Calculated properties

Compound  System  Functional  Remark  Result
initially bare monoclinic WO3(001), after replacing 5.5 O per nm² by S  1.08 nm² cell  r2SCAN+rVV10  from a provisional projection  baseline mean ICOHP per surviving W–O back bond, prior to modification, surface W that goes on to bond 1 added S -6.54 eV; bond-averaged ICOHP for intact back bonds from surface W with 1 added S to neighboring O, after modification -6.55 eV
initially clean anatase TiO2(001) after adsorption of 3.1 HF/nm²  1.28 nm² supercell  r2SCAN+rVV10  a rebuilt layer, which a real surface needn't reach; from a provisional projection; the starting surface has a lower form  baseline mean ICOHP per surviving Ti–O back bond, prior to modification, surface Ti that goes on to bond 1 added F -4.93 eV; bond-averaged ICOHP for intact back bonds from surface Ti with 1 added F to neighboring O, after modification -4.64 eV
amorphous SiO2 with F (rearranged, 4.1 HF adsorbed per nm²)  1.45 nm² supercell  r2SCAN+rVV10  a rebuilt layer, which a real surface needn't reach; from a provisional projection; one patch of a glass that a learned potential made  ICOHP before modification, averaged over the intact back bonds between O and lifted surface Si bound to 1 added F -9.15 eV; ICOHP_avg of retained Si–O back bonds following the modification step (lifted surface Si coordinated by 1 introduced F) -9.06 eV
initially bare amorphous InGaZnO4, after adsorbing 12.0 HBr per nm²  1.16 nm² cell  r2SCAN+rVV10  a rebuilt layer, which a real surface needn't reach; from a provisional projection; one patch of a glass that a learned potential made  baseline mean ICOHP per surviving Ga–O back bond, prior to modification, surface Ga that goes on to bond 1 added Br -5.67 eV; bond-averaged ICOHP for intact back bonds from surface Ga with 1 added Br to neighboring O, after modification -5.54 eV